Computed values

Within PET-OMat-S (machine-learned potential), Ga incorporated on the Cd sublattice (GaCd) (site 1 of 5) in ZnCd$_5$S$_5$Te (P3m1) (site fraction 1/20) is found to have a ΔE$_{sub}$ of 0.56 eV. Within r2SCAN+SOC, La incorporated on the Ta sublattice (LaTa) in A15 SnTa$_3$ (site fraction 1/24) (remark: doubtful: it includes the strain energy of another functional's geometry) is found to have a ΔE$_{sub}$ of 2.33 eV. Within DFT (PBEsol), Re substituting for Pt in PtTe2 (P-3m1) (1 in 9) is found to have a ΔE$_{sub}$ of 2.13 eV. Within HSE06 hybrid DFT, F incorporated on the O sublattice (FO) (site 3 of 4) in SrB$_4$O$_7$ (strontium tetraborate) (Pmn2$_1$) (site fraction 1/28) is found to have a ΔE$_{sub}$ of 3.94 eV. Within MACE-MPA-0 (machine-learned potential), Sb incorporated on the As sublattice (Sb$_{As}$) in Pd$_5$VAs (P4/mmm) (site fraction 1/4) is found to have a ΔE$_{sub}$ of 0.17 eV. In substituting for Al (site 7 of 8) in Al8PAs3Sb4 (Pm) (1 in 16) was studied in r2SCAN+D3(BJ)-ATM, where its ΔE$_{sub}$ equals 0.41 eV. P substituting for O (next to 4 Cu) in Ag2Cu2O3 (Fddd) (1 in 12) was studied in BEEF-vdW (remark: doubtful: it includes the strain energy of another functional's geometry), where its ΔE$_{sub}$ equals 1.42 eV. Within LAK, P incorporated on the S sublattice (PS) (site 4 of 7) in Ga$_4$SnS$_7$ (Pc) (site fraction 1/14) (remark: doubtful: it includes the strain energy of another functional's geometry) is found to have a ΔE$_{sub}$ of 2.34 eV.